We ran HSE on Hf5CuZn4 (P4/mmm) and found that its D(E) averaged from about 0.2 eV below to about 0.2 eV above EF is 0.515 states/eV per atom.

We ran HSE12s on Pt4Ni3Ga(100) (I4/mmm) (5.8 Å thick layer) (remark: doubtful: it includes the strain energy of another functional's geometry) and found that its surface energy is 1.7 J m-2.

When a Se atom occupying an I lattice site in Cs2CaCl2I2 (I4/mmm) (1 out of 10) is calculated with r²SCAN, the length of lattice vector a is 5.479 angstrom, the unit-cell edge length c is 19.09 angstrom, the mean shortest interatomic distance from the doping site is 2.942 angstrom and the lattice volume change on a per-atom basis is -0.573 %.

When NaCuBrI (P3m1) is calculated with PET-OMAD-S (machine-learned potential), the formation enthalpy is -0.9 eV atom⁻¹.

We ran r²SCAN on a neutral La vacancy in hexagonal LaH3O3 (28 atoms/cell) and found that its net spin magnetic moment per cell is 3 μ_B and its maximum local spin moment is 0.187 μ_B.

When ZrPd2O6 (P-31m) is calculated with GGA-PBEsol, the volume per atom is 11 Å³/atom.

When the (100) surface of Ta2RuPt (I4/mmm) (6.1 Å film) is calculated with HSE, the D(E) averaged from about 0.2 eV below to about 0.2 eV above EF is 0.731 states/eV per atom.

We ran optB88-vdW on Na2TiNi2S4(010) (C2/m) (5.2 Å thick layer) and found that its D(E) averaged from about 0.2 eV below to about 0.2 eV above EF is 0.612 states/eV per atom, its degree of spin polarisation around EF is -31.53 % and its maximum local spin moment is 0.685 μ_B.

We ran GGA-PBEsol on VAu8 (I4/mmm) (remark: not the ground state) and found that its net spin moment is 0.3 μB per atom.

When a Pb atom occupying an Ir lattice site in LaIrSiN (P4/nmm) (1 out of 8) is calculated with r2SCAN+rVV10, the D(E) averaged from about 0.4 eV below to about 0.4 eV above EF is 0.321 states/eV per atom.

When Li substituting for Ag in ScPd2Ag (P4/mmm) (1 in 8) is calculated with r²SCAN, the D(E) averaged from about 0.4 eV below to about 0.4 eV above EF is 0.442 states/eV per atom.

When the (001) surface of BaPdGe (P213) (10.1 Å film) is calculated with HSE, the electron work function is 3.0 eV.

When Ag3Au3Sn4Sb4 (P-1) is calculated with OFR2, the volume per atom is 24 Å³/atom.

We ran OFR2 on a Mo atom occupying a Cr lattice site (site 1 of 2) in HfNb2Cr2N5 (R3m) (1 out of 8) (remark: doubtful: the cells may differ in a second way, such as a distortion that only some of them made, so their differences needn't come from the stated change) and found that its D(E) averaged from about 0.4 eV below to about 0.4 eV above EF is 0.349 states/eV per atom, its degree of spin polarisation around EF is -6.60 % and its net spin magnetic moment per cell is 15.32 μ_B.

When a Cl atom occupying a Se lattice site (next to 1 Pt and 2 Sn) in Sn2PtSe6 (C2/m) (1 out of 18) is calculated with optB88-vdW (remark: doubtful: it includes the strain energy of another functional's geometry), the ΔE_sub is -0.6 eV.

We ran r²SCAN on a Sb atom occupying a Ta lattice site in Ta2N (P-31m) (1 out of 18) and found that its D(E) averaged from about 0.4 eV below to about 0.4 eV above EF is 0.371 states/eV per atom.

We ran r²SCAN on a (11-20)-oriented slab of La2NiCuO6 (about 11 Å thick, with nitrogen in place of the outermost oxygen) (remark: doubtful) and found that its net spin moment is 0.2 μB per atom.

When Nb2TiVS5O3 (Cm) is calculated with r²SCAN (remark: doubtful: the cell and its end members may not have kept one structure), the excess enthalpy over a mechanical mixture of Cmmm Nb2TiVO8 and Cmmm Nb2TiVS8 is 58.67 meV atom⁻¹.

When a neutral Pt vacancy (site 1 of 5) in Pt5Pd7 (Cm) (36-atom cell) is calculated with GGA-PBEsol, the D(E) averaged from about 0.4 eV below to about 0.4 eV above EF is 1.551 states/eV per atom.

When an As atom occupying a S lattice site (site 3 of 4) in NbS2 (P-6m2) (1 out of 24) is calculated with r2SCAN+D3(BJ), the ΔE_sub is 2.1 eV.

We ran BEEF-vdW on Ru3Rh5 (Pmm2) and found that its calculated band-gap energy is 0.0 eV.

When C14 Mg2Lu(10-10) (P63/mmc) (10.2 Å thick layer) is calculated with HSE, the calculated band-gap energy is 0.0 eV.

We ran LDA on a neutral Zn interstitial in YNiZnSi2 (I-4m2) (25-atom cell, from the pure elements) (remark: doubtful: it includes the strain energy of another functional's geometry) and found that its formation energy is 2.6 eV.

When a neutral Al-on-Pt antisite defect in Mn2CoPtNi2Al2 (P-4m2) (32-atom host supercell, chemical potentials taken from the elemental phases) is calculated with r²SCAN (remark: doubtful: it includes the strain energy of another functional's geometry), the formation energy is 1.5 eV.